Simulation summary

| formula | space group | method | result | lab value |
|---|---|---|---|---|
| GaCuPdIr | F-43m | r²SCAN | ⟨V_Bader⟩(Ir) 18.1 Å³; ⟨V_Bader⟩(Pd) 15.1 Å³; ⟨V_Bader⟩(Cu) 10.2 Å³; ⟨V_Bader⟩(Ga) 10.5 Å³ | - |
| chalcopyrite cadmium germanium arsenide | - | r²SCAN+rVV10 | elastic tensor component C11 94.8 GPa; elastic tensor component C12 49.2 GPa; elastic tensor component C13 51.6 GPa; elastic tensor component C33 83.3 GPa; elastic tensor component C44 42.4 GPa; elastic tensor component C66 39.9 GPa | C11 = 98 GPa (single crystal), C12 = 60.5 GPa (single crystal), C13 = 59.6 GPa (single crystal), C33 = 86.6 GPa (single crystal), C44 = 43.2 GPa (single crystal), C66 = 40.8 GPa (chalcopyrite, single crystal, 290 K, ultrasonic wave velocity) |
| Bi₂RaF₈ | C2/m | r²SCAN shifted to the HSE06 gap + spin-orbit coupling | refractive index n at 39° from [100] (λ = 589 nm) 1.80; refractive index at 589 nm for light polarized along b 1.81; 589 nm refractive index for polarization 29° off the c-axis 1.82 | - |
| ZnAg₂Sc | I-4m2 | r²SCAN | orbital-resolved DOS at EF for Sc 3d (eV⁻¹ per Sc atom) 1.07; orbital-resolved DOS at EF for Ag 4d (eV⁻¹ per Ag atom) 0.048; orbital-resolved DOS at EF for Zn 3d (eV⁻¹ per Zn atom) 0.008 | - |
| MnTl₃Cl₆ | P-1 | r²SCAN+U+rVV10 | electron effective mass m* 1.10 mₑ | - |
| Cd₂LaCsCl₈ | P-1 | r²SCAN+rVV10 | occupied Cd 4d band centre relative to the VBM -6.64 eV; 3p-projected electron count per Cl site in the occupied bands 5.6; occupied Cl 3p band centre relative to the VBM -1.32 eV | - |
| SnErKCl₆ | P312 | r²SCAN+rVV10 | mn* parallel to the (001) plane 2.4 mₑ; electron effective mass along c 3.5 mₑ | - |
| ordered Sn₀.₅Ge₀.₅Te | R3m | GW (G0W0 from HSE06) | theoretical min. direct gap 1.35 eV; QP weight at the VBM 0.78; Z(CBM) 0.79 | - |
| Be₃Cd₄Si₃O₁₂Se | P-43n | r²SCAN | elastic tensor component C11 171 GPa; elastic tensor component C12 98.2 GPa; elastic tensor component C44 49.9 GPa | - |
| CaLa5Se6 | C2/m | r²SCAN+rVV10 | shear modulus 36.3 GPa; Young's modulus E 93.3 GPa; Poisson ratio 0.28; ρ 6.04 g/cm³; bulk modulus under hydrostatic loading 71.7 GPa; universal anisotropy index (5G_V/GR + KV/KR − 6) 2.6 | - |
| AuMnAg₂Cl₈ | P-1 | r²SCAN+U | ΔHf -0.8 eV per atom | - |
| TaYSi | I4/mmm | r²SCAN | density of states at the Fermi level with spin-orbit coupling 0.56 per eV per atom; SOC-corrected cohesive energy 6.06 eV per atom | - |
| Pt₄ZrMg₃ | Pmma | r²SCAN | nearest-neighbour Mg–Pt distance 2.73 angstrom; nearest-neighbour Zr–Pt distance 2.81 angstrom | - |
| PdPbLi₄O₆ | C2 | r²SCAN shifted to the HSE06 gap | energy at which direct absorption first reaches 1 per micrometre 3.95 eV; theoretical E_onset − Eg 0.42 eV; energy at which direct absorption first reaches 10 per micrometre 4.13 eV; α_dir(589 nm) 0.00 per μm; maximum theoretical PV efficiency for a 0.5-micrometer-thick absorber (direct absorption only) 0.1 % | - |
| bismuth orthoborate (BiBO₃) | Pna2₁ | HSE | theoretical band gap 4.8 eV | - |
| IrCoMg₂P₂ | Ibam | r²SCAN | maximum ρλ over the transport axes 44.2 ×10⁻¹⁶ Ω m² | - |